Simulation summary

Crystal & Functional & Energy of Co²⁺'s ⁴T1(F) band [eV] & Energy of Co²⁺'s ⁴T1(P) band [eV] \\
\hline
gruzdevite (Cu$_6$Hg$_3$Sb$_4$S$_{12}$) & NEVPT2 & 0.79 & 2.34 \\